compound & symmetry & method & result \\
\hline
Sc12Co6Bi & Im-3 & DFT-r2SCAN & mean net atomic charge of Co from Bader analysis -1.96 e; mean net atomic charge of Bi from Bader analysis -2.06 e \\
PdPtAuZn & F-43m & DFT-r2SCAN & mean net atomic charge of Pd from Bader analysis -0.07 e; mean net atomic charge of Pt from Bader analysis -0.42 e; mean net atomic charge of Au from Bader analysis -0.16 e; mean net atomic charge of Zn from Bader analysis 0.65 e \\
Sc8CAs3Se4 & R-3m & DFT-r2SCAN & mean net atomic charge of Sc from Bader analysis 1.67 e; mean net atomic charge of C from Bader analysis -2.29 e; mean net atomic charge of As from Bader analysis -1.79 e; mean net atomic charge of Se from Bader analysis -1.42 e \\
Zr2VPd & P4/mmm & DFT-r2SCAN & mean net atomic charge of Zr from Bader analysis 1.00 e; mean net atomic charge of V from Bader analysis -0.46 e; mean net atomic charge of Pd from Bader analysis -1.53 e \\
LaYTe3 & Cmcm & r2SCAN+rVV10 & mean net atomic charge of La from Bader analysis 1.75 e; mean net atomic charge of Y from Bader analysis 1.85 e; mean net atomic charge of Te from Bader analysis -1.20 e \\
Hf2Co5AlB2 & P4/mbm & DFT-r2SCAN & mean net atomic charge of Hf from Bader analysis 1.66 e; mean net atomic charge of Co from Bader analysis -0.75 e; mean net atomic charge of Al from Bader analysis 1.66 e; mean net atomic charge of B from Bader analysis -0.63 e \\
SrOsO4 & Pbcm & DFT-r2SCAN & mean net atomic charge of Sr from Bader analysis 1.66 e; mean net atomic charge of Os from Bader analysis 2.55 e; mean net atomic charge of O from Bader analysis -1.05 e \\
monoclinic brownmillerite Ca2Co2O5 & P2/c & r2SCAN+U & mean net atomic charge of Ca from Bader analysis 1.60 e; mean net atomic charge of Co from Bader analysis 1.64 e; mean net atomic charge of O from Bader analysis -1.29 e \\
cobalt rhodium oxide & Fd-3m & r2SCAN+U & mean net atomic charge of Co from Bader analysis 1.37 e; mean net atomic charge of Rh from Bader analysis 1.36 e; mean net atomic charge of O from Bader analysis -1.02 e \\
Gd2CoGe2 & C2/m & DFT-r2SCAN & mean net atomic charge of Gd from Bader analysis 1.36 e; mean net atomic charge of Co from Bader analysis -0.35 e; mean net atomic charge of Ge from Bader analysis -1.19 e \\
ordered CaAs0.5P0.5 & P3m1 & r2SCAN+rVV10 & mean net atomic charge of Ca from Bader analysis 1.42 e; mean net atomic charge of As from Bader analysis -1.34 e; mean net atomic charge of P from Bader analysis -1.49 e \\
CaSc2Co9 & R-3m & DFT-r2SCAN & mean net atomic charge of Ca from Bader analysis 1.31 e; mean net atomic charge of Sc from Bader analysis 1.50 e; mean net atomic charge of Co from Bader analysis -0.48 e \\
iron(III) oxyfluoride & P41212 & r2SCAN+U & mean net atomic charge of Fe from Bader analysis 1.99 e; mean net atomic charge of O from Bader analysis -1.20 e; mean net atomic charge of F from Bader analysis -0.78 e \\
In2SnBi & P4/mmm & r2SCAN+rVV10 & mean net atomic charge of In from Bader analysis 0.16 e; mean net atomic charge of Sn from Bader analysis -0.08 e; mean net atomic charge of Bi from Bader analysis -0.24 e \\
Ba2AlGe3 & Pmm2 & DFT-r2SCAN & mean net atomic charge of Ba from Bader analysis 1.19 e; mean net atomic charge of Al from Bader analysis 1.02 e; mean net atomic charge of Ge from Bader analysis -1.13 e \\
Na2CaEuF8 & I-4m2 & DFT-r2SCAN & mean net atomic charge of Na from Bader analysis 0.91 e; mean net atomic charge of Ca from Bader analysis 1.70 e; mean net atomic charge of Eu from Bader analysis 2.46 e; mean net atomic charge of F from Bader analysis -0.75 e \\